Compound	Case	Method	Zero-point energy correction to the activation energy from the adsorbed state [eV]	Zero-point vibrational energy (ZPVE) correction to the TS energy, relative to the separated reactants [eV]	ZPE contribution to the adsorption energy of the precursor state before reaction [eV]	ZPE(product) − ZPE(separated reactants) [eV]
otherwise H-passivated Si(110) surface	reaction BCl3(g) → BCl2* + Cl* (dissociative adsorption) at two bonded surface atoms (bare Si and bare Si), 1.25 nm² cell	r2SCAN+rVV10	-0.01	0.00	0.01	0.04